Simulation summary

* MgZnAl4O8 (R3m, no. 160): LC-ωPBE calculated maximum gap around the Fermi energy 11.05 eV, calculated energy separation between the highest filled and lowest empty states 11.05 eV